Calculations on chromium incorporated on the silicon sublattice (CrSi) (9-fold site) in pentaniobium trisilicide (Nb$_5$Si$_3$) in Fmmm, No. 69 (1/12 substitution) with r²SCAN yield a cell length a of 9.302 angstrom, a length of lattice vector b of 9.320 angstrom, a cell length c of 11.94 angstrom, an average distance from the dopant site to its 9 nearest neighbors of 2.614 angstrom and a volume change per atom of 0.425 %.
Calculations on fluorine incorporated on the oxygen sublattice (FO) in Ba$_2$ZrRuO$_6$ (barium zirconium ruthenium oxide) in I4/mmm, No. 139 (1/18 substitution) with r²SCAN yield a density of states N(E) averaged over approximately E$_F$ ± 0.4 eV of 0.248 states/eV per atom, a spin polarisation near the Fermi level of -97.00 %, a net spin magnetisation per cell of 5 μ_B and a highest spin moment of any atom of 1.177 μ_B.
Calculations on the intermetallic SrSc$_4$Ni$_5$ (110) surface in P4/mmm, No. 123 (4.5 Å thick layer) with MACE-MPA-0 (machine-learned potential) yield an E$_{surf}$ of 0.80 J/m².
With N12, we obtain for phosphorus incorporated on the arsenic sublattice (PAs) in Sc$_2$CoAs (scandium cobalt arsenide) in Amm2, No. 38 (1/6 substitution) a density of states N(E) averaged over approximately E$_F$ ± 0.4 eV of 0.742 states/eV per atom.
Calculations on Sn substituting for As in Sc4SiAsS2 in P2/m (1 in 4) with r2SCAN+SOC (remark: doubtful: the average over energy may be far from the value at the Fermi level itself, and can even change the other way) yield a density of states N(E) averaged over approximately E$_F$ ± 0.4 eV of 0.256 states/eV per atom.
Calculations on Se substituting for Sb (site 1 of 4) in In3AlAs2Sb2 in Cm (1 in 8) with r²SCAN (remark: doubtful) yield an energy of substitution of -0.35 eV.
With r2SCAN+rVV10, we obtain for a neutral copper interstitial (Cu$_{\mathrm{i}}$) in tin dichloride (SnCl$_2$) in C2/m, No. 12 (27-atom simulation cell) a net spin magnetisation per cell of 1 μ_B and a highest spin moment of any atom of 0.216 μ_B.
Calculations on a (001) slab of MgV$_4$S$_8$ (magnesium vanadium sulfide) in F-43m, No. 216 (4.9 Å thick layer) with HISS (remark: doubtful: the cells may be in different spin or electronic states, so their differences needn't come from the stated change) yield a highest spin moment of any atom of 1.631 μ_B.
With optB88-vdW, we obtain for a (11-20)-oriented slab of barium hexafluoronickelate(IV) (BaNiF$_6$) (t ≈ 11 Å, outermost F atoms replaced with Cl) a density of states N(E) averaged over approximately E$_F$ ± 0.2 eV of 0.318 states/eV per atom, a spin polarisation near the Fermi level of 76.81 % and a highest spin moment of any atom of 0.839 μ_B.
With r²SCAN, we obtain for NiNb2S6 in C2/m a density of states N(E) averaged over approximately E$_F$ ± 0.4 eV of 0.154 states/eV per atom.
Calculations on a neutral H vacancy defect (VH) (1-fold site) in K3MnH5 in I4/mcm (36-atom cell, from the pure elements) with MACE-MPA-0 (machine-learned potential) (remark: not the ground state) yield an E$_f$ of 0.83 eV.
With HSE06, we obtain for the Cu$_2$GeSTe$_2$ (100) surface in Imm2, No. 44 (4.2 Å thick layer) (remark: doubtful: this k-mesh is coarse for a metal) an electron affinity χ of 3.70 eV.
With vdW-DF-cx, we obtain for the AlBN$_2$ (11-20) surface in R3m, No. 160 (8.5 Å thick layer) (remark: doubtful: it includes the strain energy of another functional's geometry) an E$_{surf}$ of 1.82 J/m².
With PBEsol, we obtain for a neutral germanium-site vacancy (VGe) in Ca$_3$Ga$_2$Ge$_2$ (calcium gallium germanide) in Immm, No. 71 (vs. pure elements, 35 atoms/cell) an E$_f$ of 2.25 eV.
Calculations on ordered Cd$_{0.2}$Hg$_{0.8}$Se$_{0.1}$S$_{0.3}$Te$_{0.6}$ in Pm, No. 6 with Stillinger-Weber (force field) yield a volume per atom of 30.3 A^3/atom.
Calculations on the intermetallic Pd$_8$InGa$_2$ (001) surface in Immm, No. 71 (6.1 Å thick layer) with r2SCAN+SOC yield a computed band gap E$_g$ of 0.00 eV.
With PBEsol, we obtain for Se substituting for Cl in Ba4As2ClI in P2/m (1 in 4) an energy of substitution of 1.39 eV.
Calculations on a two-dimensional structure of MnFeS$_2$ (manganese iron sulfide) in P-4m2, No. 115 (2L) with rVV10 (remark: doubtful) yield a cleavage energy E$_{cl}$ of 0.45 J/m².
With MS-B86bl, we obtain for CaMg8Al4 in C2/m a density of states N(E) averaged over approximately E$_F$ ± 0.4 eV of 0.385 states/eV per atom.
With r²SCAN, we obtain for I substituting for Br (next to 2 Th) in a sheet of SrThBr6 (1 in 24) (remark: doubtful) an electron affinity χ of 4.08 eV.
With r²SCAN, we obtain for intermetallic CuAuSn in I4/mmm, No. 139 a cell length a of 4.120 angstrom, a cell length c of 12.79 angstrom, a density ρ of 11.60 g/cm³, an average distance from each atom to its closest neighbor of 2.685 angstrom and a smallest interatomic separation of 2.655 angstrom.
With HSE06+D3(BJ), we obtain for substitutional selenium (SeI) (site 3 of 4) in elemental iodine (I) in C2, No. 5 (1/24 substitution) a computed energy separation between the highest filled and lowest empty states of 0.915 eV, a net spin magnetisation per cell of 1 μ_B and a highest spin moment of any atom of 0.418 μ_B.
With HSE06, we obtain for a neutral Zn-on-Cd antisite in Mg2CdZnO4 in P-4m2 (32-atom cell) a mean outward relaxation of the nearest neighbours around the defect of -0.167 angstrom and a maximum change in position of a host atom of 0.168 angstrom.
Calculations on the ordered BaSe$_{0.5}$Te$_{0.5}$ (010) surface in Pmmn, No. 59 (6.8 Å thick layer) with HSE06 yield a computed band gap E$_g$ of 2.62 eV.
With PBEsol, we obtain for ordered Zr$_{0.5}$Ti$_{0.5}$Ni$_2$Si$_6$ in C2/m, No. 12 a R at 589 nm of 53.03 %, a refractive index at a wavelength of 589 nm of 3.780, a k (589 nm) of 3.057, a refractive index at a wavelength of 193 nm of 1.484 and a k (193 nm) of 2.818.
With PBEsol, we obtain for the intermetallic Mn$_3$Fe$_3$Co (11-20) surface in R3m, No. 160 (3.6 Å thick layer) (remark: not the ground state; doubtful) a density of states N(E) averaged over approximately E$_F$ ± 0.2 eV of 1.070 states/eV per atom, a spin polarisation near the Fermi level of -6.83 % and a highest spin moment of any atom of 3.417 μ_B.
With r²SCAN, we obtain for the intermetallic FeCo$_3$ (100) surface in I4/mmm, No. 139 (7.0 Å thick layer) an electron work function of 4.43 eV.
Calculations on neutral antisite palladium on the arsenic sublattice (PdAs) (4-fold site) in ordered SrPd$_2$P$_{0.5}$As$_{1.5}$ in P-4m2, No. 115 (vs. pure elements, 40 atoms/cell) with r²SCAN yield an E$_f$ of 1.01 eV.
Calculations on the (100) surface of Au8Ag3 in C2/m (8.8 Å film) with PBEsol yield an E$_{surf}$ of 1.26 J/m².
Calculations on Ca$_4$AuAgN$_2$ (calcium gold silver nitride) in Amm2, No. 38 with r²SCAN (remark: doubtful: the gap is so narrow that the bands may be crossed or inverted) yield a computed direct band gap of 0.269 eV.
With PBEsol, we obtain for Cd substituting for Mg in Mg4Co in I4/m (1 in 20) an energy of substitution of -0.17 eV.
Calculations on a neutral Ag vacancy in Ba8AuAg3 in R-3m (24-atom cell, from the pure elements) with HSE06 (remark: doubtful: it includes the strain energy of another functional's geometry) yield an E$_f$ of 0.30 eV.